near-interface hydrogen interstitial in a-Al2O3/bixbyite-In2O3(001), depth of 0.4 Å in amorphous Al2O3 from interface 2, 1 O neighbor(s) in charge state +1, 1 In neighbor(s) in charge state -1; HISS (remark: one site in one model; one charge is only metastable; the same calculation in HSE06 missed its lab check); transition level above valence band of bixbyite In2O3 (+1/-1) 4.80 eV